Simulation summary

LaWB4 [Pbam] by r²SCAN → high-frequency dielectric constant ε_∞ 27.46, lowest zone-center optical phonon frequency 85 cm-1, highest Γ-point phonon frequency including LO–TO splitting 849 cm-1
CaMgZn2O4 [Pmn21] by r²SCAN → high-frequency dielectric constant ε_∞ 3.51, lowest zone-center optical phonon frequency 95 cm-1, highest Γ-point phonon frequency including LO–TO splitting 645 cm-1, mean infrared-active phonon frequency 366 cm-1
hexagonal MgS3Te [P63, no. 173] by r²SCAN → high-frequency dielectric constant ε_∞ 6.79
BaHg3Ti4O12 [Im-3] by r2SCANh → high-frequency dielectric constant ε_∞ 6.69, lowest zone-center optical phonon frequency -149 cm-1, highest Γ-point phonon frequency including LO–TO splitting 727 cm-1
orthorhombic NbNdO6Ti [Pna21, no. 33] by r2SCANh → high-frequency dielectric constant ε_∞ 5.07, lowest zone-center optical phonon frequency 4 cm-1, highest Γ-point phonon frequency including LO–TO splitting 875 cm-1
trigonal CHfMg2N4 [P-3m1, no. 164] by r²SCAN → high-frequency dielectric constant ε_∞ 5.21, lowest zone-center optical phonon frequency 102 cm-1, highest Γ-point phonon frequency including LO–TO splitting 2293 cm-1
Ti3SnO8 [Immm] by B3LYP → high-frequency dielectric constant ε_∞ 5.58, lowest zone-center optical phonon frequency -111 cm-1, highest Γ-point phonon frequency including LO–TO splitting 794 cm-1
tetragonal spinel O4TiZn2 by B3LYP → high-frequency dielectric constant ε_∞ 4.42, lowest zone-center optical phonon frequency 80 cm-1, highest Γ-point phonon frequency including LO–TO splitting 722 cm-1
tetragonal O2Sr [I4/mmm, no. 139] by r²SCAN → high-frequency dielectric constant ε_∞ 3.10, lowest zone-center optical phonon frequency 114 cm-1, highest Γ-point phonon frequency including LO–TO splitting 928 cm-1, lowest polar phonon frequency 167 cm-1, birefringence Δn at zero frequency 0.55
orthorhombic CrNbO4 [Pbcn, no. 60] by PBEsol+U → high-frequency dielectric constant ε_∞ 7.36, lowest zone-center optical phonon frequency 89 cm-1, highest Γ-point phonon frequency including LO–TO splitting 818 cm-1, lowest polar phonon frequency 104 cm-1, birefringence Δn at zero frequency 3.76
monoclinic Cs7Li4O16Ta4Tl [Pm, no. 6] by r2SCANh → high-frequency dielectric constant ε_∞ 2.88, lowest zone-center optical phonon frequency -32 cm-1, highest Γ-point phonon frequency including LO–TO splitting 895 cm-1
monoclinic Ca2HfS6Zr [P21/c, no. 14] by r²SCAN → high-frequency dielectric constant ε_∞ 7.84, min. optical phonon freq. 38 cm-1, highest Γ-point phonon frequency including LO–TO splitting 410 cm-1
cubic CaLu2O4 [Fd-3m, no. 227] by r2SCAN0 → high-frequency dielectric constant ε_∞ 3.24, lowest zone-center optical phonon frequency 76 cm-1, highest Γ-point phonon frequency including LO–TO splitting 604 cm-1
monoclinic AgAuK2S2 [C2/m, no. 12] by r2SCANh → high-frequency dielectric constant ε_∞ 3.68, lowest zone-center optical phonon frequency 61 cm-1, highest Γ-point phonon frequency including LO–TO splitting 375 cm-1
Tl2Hg4AlBr3Cl6 [P-1] by HSEsol → high-frequency dielectric constant ε_∞ 3.62, lowest zone-center optical phonon frequency 9 cm-1, highest Γ-point phonon frequency including LO–TO splitting 534 cm-1
hexagonal Mg2O8Ti3 [P63mc, no. 186] by r2SCANh → high-frequency dielectric constant ε_∞ 4.32, lowest zone-center optical phonon frequency -81 cm-1, highest Γ-point phonon frequency including LO–TO splitting 788 cm-1
monoclinic B8La2O15 [P2/c, no. 13] by r²SCAN → high-frequency dielectric constant ε_∞ 3.41, lowest zone-center optical phonon frequency 79 cm-1, highest Γ-point phonon frequency including LO–TO splitting 1345 cm-1
tetragonal Ba2Ga2KMg2NaSe8 [P-4, no. 81] by r²SCAN → high-frequency dielectric constant ε_∞ 4.97, lowest zone-center optical phonon frequency -17 cm-1, highest Γ-point phonon frequency including LO–TO splitting 337 cm-1
tetragonal Nb3O20V5 [P4/n, no. 85] by r2SCAN+U → high-frequency dielectric constant ε_∞ 5.15, min. optical phonon freq. 50 cm-1, highest Γ-point phonon frequency including LO–TO splitting 1038 cm-1, max. principal BEC of V 8.94 e, largest principal refractive index 2.38
PbRe2O8 [P-3] by r²SCAN → high-frequency dielectric constant ε_∞ 3.27, lowest zone-center optical phonon frequency 22 cm-1, highest Γ-point phonon frequency including LO–TO splitting 1010 cm-1
moissanite-6H (CSi) by HSE → high-frequency dielectric constant ε_∞ 6.44, lowest zone-center optical phonon frequency 146 cm-1, highest Γ-point phonon frequency including LO–TO splitting 994 cm-1; vs lab value: electronic permittivity 6.52 (6H)
Sm2Zr3O9 [C2] by r²SCAN → high-frequency dielectric constant ε_∞ 4.55, lowest zone-center optical phonon frequency 68 cm-1, highest Γ-point phonon frequency including LO–TO splitting 711 cm-1, mean infrared-active phonon frequency 132 cm-1
tetragonal N2O4Ta2Ti [P42/mnm, no. 136] by r²SCAN → high-frequency dielectric constant ε_∞ 8.11, min. optical phonon freq. -34 cm-1, highest Γ-point phonon frequency including LO–TO splitting 911 cm-1, largest principal refractive index 2.88, max. principal BEC of Ta 8.82 e
hexagonal Nb3O6Sc [P-62m, no. 189] by r2SCANh → high-frequency dielectric constant ε_∞ 8.83, lowest zone-center optical phonon frequency 227 cm-1, highest Γ-point phonon frequency including LO–TO splitting 740 cm-1
trigonal CaF2SiZr [P3m1, no. 156] by r²SCAN → high-frequency dielectric constant ε_∞ 10.32, lowest zone-center optical phonon frequency 122 cm-1, highest Γ-point phonon frequency including LO–TO splitting 448 cm-1, lowest polar phonon frequency 122 cm-1, birefringence Δn at zero frequency 3.05
wurtzite MgS [P63mc, no. 186] by r²SCAN → high-frequency dielectric constant ε_∞ 3.76; vs lab value: MgS (rock-salt, Fm-3m): electronic permittivity 5.11
triclinic FeVO4 [P-1] by HSE06, on the structure from r2SCAN+U → high-frequency dielectric constant ε_∞ 4.50
orthorhombic KO8Re2Tl [Pmn21, no. 31] by r²SCAN → high-frequency dielectric constant ε_∞ 3.06, lowest zone-center optical phonon frequency 26 cm-1, highest Γ-point phonon frequency including LO–TO splitting 1002 cm-1
tetragonal B6Fe4O13 [I-42m, no. 121] by HSE06, on the structure from r2SCAN+U → high-frequency dielectric constant ε_∞ 3.21
orthorhombic FeO3Y [Pnma, no. 62] by HSE06, on the structure from r2SCAN+U → high-frequency dielectric constant ε_∞ 4.97
α-AlNaO2 [R-3m, no. 166] by r²SCAN → high-frequency dielectric constant ε_∞ 2.78, lowest zone-center optical phonon frequency 210 cm-1, highest Γ-point phonon frequency including LO–TO splitting 826 cm-1
rhombohedral C2MnO6Sr [R-3, no. 148] by HSE06, on the structure from r2SCAN+U → high-frequency dielectric constant ε_∞ 2.73